First-principles data

Q: What does r2SCAN+rVV10 give for the etch step (*N)2(*NH)Si(NH2) + HF(g) + HF(g) → (*N)2(*NH)SiF + HF(g) + NH3(g) (HF replacing NH2, with a second HF as the proton's relay) on NH2/NH-terminated β-Si3N4(0001) (6.0 and 6.0 nm⁻², respectively) (A = 1.50 nm² per surface cell) (remark: this method missed its lab check on barriers; a higher saddle may lie on the way; the saddle covers only a later part of the step; the saddle covers only part of the step)?
A: The reverse activation energy from the adsorbed products is 1.33 eV.

Task: estimate the RPBE//r2SCAN+rVV10 result for the etch step (*Si)2(*SiH)SiH + HF(g) + NH3(g) → (*Si)2(*SiH)SiF + H2(g) + NH3(g) (HF replacing H, with NH3 as the proton's relay) on mono-H-terminated Si(100)-(2×1) (one H bonded to each dimer atom) (A = 1.18 nm² per surface cell) (remark: r2SCAN+rVV10 missed its lab check on barriers; a barrierless path may exist; a higher saddle may lie on the way; the saddle covers only a later part of the step; the saddle covers only part of the step).
Answer: reverse activation energy from the adsorbed products 1.05 eV

Q: What does r2SCAN+rVV10 give for a Si dangling bond (backed by three Si, a centre of the Pb family) near the interface of SiO2 on Si(001) (model 2) (1.2 Å into the Si from interface 2, total charge 0, reaction: Si-H + H′2 → Si-H′ + HH′) (remark: one path at one site in one model; the same calculation in HSE06 missed its lab check)?
A: The backward barrier is 2.50 eV.

Q: What does rev-vdW-DF2//r2SCAN+rVV10 give for the etch step (*O)HfF3 + HF(g) + H2O(g) → *OH + HfF4(g) + H2O(g) (HF breaking the last Hf-O back bond, with H2O as the proton's relay; once the site has reacted with 2 HF; Hf in place of the reacting Si atom; the site also has a dative bond to *OH) on hydroxylated α-cristobalite SiO2(101) (4.9 OH/nm², single silanols) (1.63 nm² slab model) (remark: r2SCAN+rVV10 missed its lab check on barriers; a barrierless path may exist; a higher saddle may lie on the way; the reference surface relaxed to a lower form; the saddle covers only a later part of the step; the saddle covers only part of the step)?
A: The back-reaction barrier from an intermediate is 0.43 eV.

Q: What does rev-vdW-DF2//r2SCAN+rVV10 give for the reaction MoF6 → MoF5* + F* (dissociative adsorption) on bare α-Al2O3(0001) (1.37 nm² cell) (remark: r2SCAN+rVV10 missed its lab check on barriers; a barrierless path may exist; a lower path may exist; other bonds change too; the path was followed in a higher electronic state; the saddle covers only part of the step; the saddle may be that of another motion)?
A: The reverse activation barrier Ea(rev) is 3.54 eV.

Task: estimate the HSE06 result for a trivalent silicon center bonded to one Si and two O atoms near the interface in SiO2-covered Si0.75Ge0.25(110) strained to match Si (1.4 Å into the amorphous SiO2 from interface 1, total charge 0, reaction: Si• + NH3 → Si-NH2 + H) (remark: one path at one site in one model; the released atom ends up bonded, not free; an end point may not be fully relaxed; more than one step, with one saddle converged; the path dips below its end; not checked against measurements).
Answer: backward barrier 0.67 eV

Q: What does r2SCAN+rVV10 give for a regular indium–oxygen bond near the interface of amorphous SiO2 deposited on amorphous InGaZnO4 (model 2) (0.4 Å into the amorphous SiO2 from interface 1, total charge 0, reaction: In-O + H2O → In-OH + H-O) (remark: one path at one site in one model; the bonds that change differ from those named; an end point may not be fully relaxed; the path dips below its end; not checked against measurements)?
A: The backward barrier is 0.12 eV.

Q: What does r2SCAN+rVV10 give for the etch step (*Ge)(*GeH)(*Si)SiF + HF(g) + H2O(g) → (*Ge)(*Si)SiF2 + *GeH2 + H2O(g) (HF breaking the Si-Ge dimer bond, with H2O as the proton's relay) on Si0.5Ge0.5(100)-(2×1), with one H on each dimer atom (starting geometry around one Si atom: bonds of 1.61 Å (Si-F), 2.36 Å (Si-Si), 2.39 and 2.45 Å (Si-Ge), in a cell of 1.22 nm²) (remark: this method missed its lab check on barriers; a higher saddle may lie on the way; a lower path may exist; one random arrangement of the alloy; the saddle covers only a later part of the step; the saddle covers only part of the step)?
A: The reverse activation energy from the adsorbed products is 1.68 eV.

Task: estimate the HISS result for a Si dangling bond (backed by three Si, a centre of the Pb family) near the interface of Si4O5N2 on Si(001) (0.9 Å into the Si from interface 1, total charge 0, reaction: Si• + HF → Si-F + H) (remark: one path at one site in one model; a route with other bond changes is lower; the released atom ends up bonded, not free; an end point may not be fully relaxed; more than one step, with one saddle converged; not checked against measurements).
Answer: backward barrier 1.46 eV

Task: estimate the rev-vdW-DF2//r2SCAN+rVV10 result for the reaction PH2C(CH3)3(g) → PHC(CH3)3* + H* (dissociative adsorption) at the two atoms of one dimer (bare As and bare As) on clean GaAs(001)-c(4×4)β (the dimer is the middle one of its block, 1.28 nm² cell) (remark: r2SCAN+rVV10 missed its lab check on barriers; other bonds change too).
Answer: reverse activation barrier Ea(rev) 0.49 eV

Q: What does HSE06 give for V_O defect in the interface region of a-Al2O3 on a-In3GaZn2O8 (1.4 Å into the amorphous Al2O3 from interface 2, total charge 0, reaction: the O vacancy + H2 → 2 H on its cations) (remark: one path at one site in one model; not checked against measurements)?
A: The backward barrier is 2.26 eV.

Task: estimate the HSE06 result for V_O defect in the interface region of a-HfO2 on a-In3GaZn2O8 (1.4 Å into the amorphous HfO2 from interface 2, total charge +2, reaction: H in the O vacancy + H on a nearby anion → the vacancy + H2) (remark: one path at one site in one model; the H2 is bound to the site; an end point may not be fully relaxed; may include a change elsewhere in the stack; not checked against measurements).
Answer: backward barrier 0.33 eV

Q: What does RPBE//r2SCAN+rVV10 give for the ligand transfer O* + BF3 → O-BF2* + F*, which hands F to a top Hf atom (originally bonded to 6 O) on m-HfO2(-111), clean surface (A = 1.31 nm² per surface cell) (remark: not checked against measurements; a higher saddle may lie on the way; the saddle covers only a later part of the step; the saddle covers only part of the step)?
A: The barrier height for the reverse reaction is 0.05 eV.

Q: What does RPBE//r2SCAN+rVV10 give for the reaction SiCl4 → SiCl3* + Cl* (dissociative adsorption) on adsorbate-free Ru(0001) (lateral cell area of 1.01 nm²) (remark: r2SCAN+rVV10 missed its lab check on barriers; other bonds change too)?
A: The reverse activation barrier Ea(rev) is 2.37 eV.

Q: What does r2SCAN give for a Si dangling bond backed by two C and one N near the nitrided SiO₂/4H-SiC(11-20) interface (0.6 Å into the 4H-SiC from interface 1, total charge 0, reaction: Si-H + HF → Si-F + H2) (remark: one path at one site in one model; the products have a lower arrangement; not checked against measurements)?
A: The backward barrier is 1.83 eV and the energy of the final state relative to the initial state is -0.63 eV.

Q: What does HISS give for an O vacancy near the interface of amorphous Al2O3 on amorphous InGaZn4O7 (2.1 Å into the amorphous Al2O3 from interface 2, total charge +1, reaction: H in the O vacancy → the vacancy + H on a nearby anion) (remark: one path at one site in one model; not checked against measurements)?
A: The backward barrier is 1.30 eV.

Q: What does rev-vdW-DF2//r2SCAN+rVV10 give for the etch step *W + *F → WF(g) (the W is an adatom, and takes F from the terrace) on W(110) with 0.9 F per nm² on its terrace (1.13 nm² cell) (remark: not checked against measurements; a higher saddle may lie on the way; a structure isn't fully relaxed; the saddle may be that of another motion)?
A: The reverse activation energy from the adsorbed products is 0.24 eV.

Task: estimate the RPBE result for an unsaturated bond on a Ga atom bonded to three N atoms, close to the interface of Al2O3 on Al0.25Ga0.75N(0001) (0.9 Å into the Al0.25Ga0.75N from interface 1, the Ga face, (0001), of Al0.25Ga0.75N against Al2O3, total charge 0, reaction: Ga-H + H2O → Ga-OH + H2) (remark: one path at one site in one model; the products have a lower arrangement; not checked against measurements).
Answer: backward barrier 0.77 eV and energy of the final state relative to the initial state 0.14 eV

Q: What does r2SCAN give for an O vacancy near the interface of SiO2 on a Si0.5Ge0.5(001) layer strained to the Si lattice (0.9 Å into the Si0.5Ge0.5 from interface 1, total charge 0, reaction: Si-Si + H2 → Si-H + H-Si) (remark: one path at one site in one model; not checked against measurements)?
A: The backward barrier is 2.05 eV.

Task: estimate the RPBE result for an unsaturated Ga bond with As_2O back-bonds near the interface of Al2O3 on cation-terminated In0.5Ga0.5As(001) (0.5 Å into the In0.5Ga0.5As from interface 2, the lower cation-terminated (001) face of In0.5Ga0.5As against Al2O3, total charge 0, reaction: Ga-H + H′2 → Ga-H′ + HH′) (remark: one path at one site in one model; not checked against measurements).
Answer: backward barrier 0.63 eV

Q: What does HISS give for non-defect Zn-O bond near the interface of a-InGa3Zn2O8 covered by a-Al2O3 (0.5 Å into the amorphous InGa3Zn2O8 from interface 2, total charge 0, reaction: Zn-O + H2 → Zn-H + H-O) (remark: one path at one site in one model; the H2 is bound to the site; not checked against measurements)?
A: The backward barrier is 0.28 eV.

Task: estimate the r2SCAN+rVV10 result for a Si DB backed by three Si atoms near the Si(001)/HfSiO4 interface (0.6 Å into the Si from interface 1, the upper (001) face of Si against HfSiO4, total charge 0, reaction: Si• + H2O → Si-OH + H) (remark: one path at one site in one model; the released atom ends up bonded, not free; an end point may not be fully relaxed; more than one step, with one saddle converged; the path dips below its end; the products have a lower arrangement; not checked against measurements).
Answer: backward barrier 0.59 eV

Q: What does HISS give for V_O defect in the interface region of a-HfO2 on a-InGa3Zn2O8 (0.7 Å into the amorphous InGa3Zn2O8 from interface 1, total charge 0, reaction: the O vacancy + H2 → 2 H on its cations) (remark: one path at one site in one model; an end point may not be fully relaxed; may include a change elsewhere in the stack; the products have a lower arrangement; not checked against measurements)?
A: The backward barrier is 0.54 eV and the energy of the final state relative to the initial state is 1.02 eV.

Q: What does r2SCAN give for a two-Si-backed N dangling-bond trap near Si3N4 on polar-face Al0.25Ga0.75N (1.8 Å into the amorphous Si3N4 from interface 2, the N face, (000-1), of Al0.25Ga0.75N against Si3N4, total charge 0, reaction: among the atoms of N• + H2, a step that breaks N-H and N-H and forms N-Si, N-H and Si-H) (remark: one path at one site in one model; a more direct path may be much lower; the products have a lower arrangement; not checked against measurements)?
A: The backward barrier is 0.32 eV.